First-principles data

- Ca4MgTe5 in R-3m, neutral Te vacancy (site 1 of 3), 30-atom cell, from the pure elements: DFT (r2SCAN) formation energy 4.54 eV
- rhombohedral Ti3LiO6 in R3, neutral Li vacancy (V_{Li}), 40-atom cell, from the pure elements: DFT (r2SCAN) formation energy 2.24 eV
- orthorhombic Cd4SSe2Te in Amm2, neutral Se vacancy (V_{Se}), 32-atom cell, from the pure elements: TM (remark: doubtful: it includes the strain energy of another functional's geometry) formation energy 2.39 eV
- trigonal Hf3S5Te in P31m, neutral interstitial F (F_{i}), 27-atom cell, from the pure elements: HSE06+D3(BJ) (remark: doubtful: it includes the strain energy of another functional's geometry) formation energy -1.56 eV
- monoclinic AuAg3S2 in C2/c, neutral Ag vacancy (V_{Ag}) (12-fold site), 24-atom cell, from the pure elements: DFT (PBEsol) formation energy 0.31 eV
- tetragonal Ga3Zn4AgSr2 in P-4m2, neutral native Zn interstitial (Zn_{i}), 30-atom cell, from the pure elements: DFT (PBEsol) formation energy 1.36 eV
- tetragonal Ni3PtSi2 in P4mm, neutral Ni vacancy (V_{Ni}) (13-fold site), 24-atom cell, from the pure elements: DFT (r2SCAN) formation energy 1.13 eV
- Hf2TiNi4Ge4 in Immm, neutral Ge vacancy (9-fold site), 33-atom cell, from the pure elements: hybrid DFT (HSE06) (remark: doubtful: it includes the strain energy of another functional's geometry) formation energy 2.67 eV
- Ca2BiSbO6 in R3, neutral Ca-on-Sb antisite, 40-atom cell, from the pure elements: hybrid DFT (HSE06) (remark: doubtful: it includes the strain energy of another functional's geometry) formation energy 0.67 eV
- monoclinic ordered Sc0.875Ga0.125N in C2/m, neutral Ga antisite on the Sc site (Ga_{Sc}) (site 3 of 4), 32-atom cell, from the pure elements: DFT (r2SCAN) formation energy 4.52 eV
- trigonal InAuY in P31m, neutral Y antisite on the In site (Y_{In}), 27-atom cell, from the pure elements: hybrid DFT (HSE06) (remark: doubtful: it includes the strain energy of another functional's geometry) formation energy 0.65 eV
- orthorhombic nickel(II) sulfate (NiSO4) in Cmcm, neutral Ni antisite on the S site (Ni_{S}), 36-atom cell, from the pure elements: N12 (remark: not the ground state; doubtful: it includes the strain energy of another functional's geometry) formation energy 6.32 eV
- Pt3TeS2Se3 in P3m1, neutral Se interstitial, 36-atom cell, from the pure elements: r2SCAN+D3(BJ) formation energy 1.88 eV
- tetragonal ZnEu in P4/mmm, neutral Eu antisite on the Zn site (Eu_{Zn}), 32-atom cell, Zn-rich: SevenNet-0 (machine-learned potential) formation energy 1.64 eV
- orthorhombic La2CN3Cl in Cmmm, neutral Cl vacancy (V_{Cl}), 28-atom cell, from the pure elements: PET-OMat-S (machine-learned potential) formation energy 3.71 eV
- monoclinic GaIn2P3 in P21, neutral native P interstitial (P_{i}), 24-atom cell, from the pure elements: hybrid DFT (HSE06) (remark: doubtful: it includes the strain energy of another functional's geometry) formation energy 3.44 eV
- monoclinic GaRbP in C2/m, neutral Rb vacancy (V_{Rb}), 36-atom cell, from the pure elements: DFT (r2SCAN) formation energy 1.04 eV
- orthorhombic Sn2InAg7Au2 in Amm2, neutral Ag vacancy (V_{Ag}) (next to 8 Ag and 4 Au), 36-atom cell, from the pure elements: DFT (r2SCAN) formation energy 0.86 eV
- tetragonal Sn2Y2La2O in I4/mmm, neutral Y vacancy (V_{Y}), 35-atom cell, from the pure elements: SevenNet-l3i5 (machine-learned potential) formation energy 1.33 eV
- Mg2Cr3GaS8 in R-3m, neutral Mg-on-Cr antisite, 28-atom cell, from the pure elements: hybrid DFT (HSE06) (remark: not the ground state; doubtful: it includes the strain energy of another functional's geometry) formation energy 1.16 eV
- trigonal AlZnMg6 in P3m1, neutral Zn antisite on the Mg site (Zn_{Mg}) (site 2 of 2), 72-atom cell, from the pure elements: SevenNet-0 (machine-learned potential) formation energy -0.03 eV
- triclinic AlIn5PSb5 in P1, neutral interstitial O (O_{i}), 36-atom cell, from the pure elements: MS-B86bl (remark: doubtful: it includes the strain energy of another functional's geometry) formation energy -1.98 eV
- rhombohedral ZnSc2O4 in R3m, neutral Sc vacancy (V_{Sc}) (6-fold site), 28-atom cell, from the pure elements: DFT-LDA (remark: doubtful: it includes the strain energy of another functional's geometry) formation energy 14.04 eV
- Ta5Nb3C8 in P4/mmm, neutral Ta vacancy (site 2 of 2), 32-atom cell, from the pure elements: r2SCAN+SOC (remark: doubtful: it includes the strain energy of another functional's geometry) formation energy 4.12 eV
- triclinic CrGe2F6 in P-1, neutral Cr vacancy (V_{Cr}), 36-atom cell, from the pure elements: r2SCAN+rVV10 (remark: doubtful) formation energy 0.58 eV
- monoclinic ordered InP0.4As0.6 in Cm, neutral In vacancy (V_{In}) (site 5 of 5), 30-atom cell, from the pure elements: DFT (r2SCAN) (remark: doubtful) formation energy 4.01 eV
- Ca4La2As3O2 in I4/mmm, neutral O interstitial, 44-atom cell, from the pure elements: DFT (r2SCAN) formation energy -5.30 eV
- hexagonal SnCu2Zr in P63/mmc, neutral interstitial H (H_{i}), 32-atom cell, from the pure elements: DFT (PBEsol) formation energy 0.57 eV
- monoclinic Zn2Pt3La2 in P21/m, neutral La vacancy (V_{La}) (12-fold site), 28-atom cell, from the pure elements: DFT (PBEsol) formation energy 3.51 eV
- monoclinic Ga2Ni3La2 in P21/m, neutral La vacancy (V_{La}) (12-fold site), 28-atom cell, from the pure elements: AM05 (remark: doubtful: it includes the strain energy of another functional's geometry) formation energy 3.26 eV
- cubic Ti3ScSr4O12 in Im-3m, neutral Sc antisite on the Ti site (Sc_{Ti}), 40-atom cell, from the pure elements: optPBE-vdW (remark: doubtful: it includes the strain energy of another functional's geometry) formation energy 2.19 eV
- Au3Al2 in R-3m, neutral Au interstitial, 35-atom cell, Au-rich: DFT (PBEsol) formation energy 1.64 eV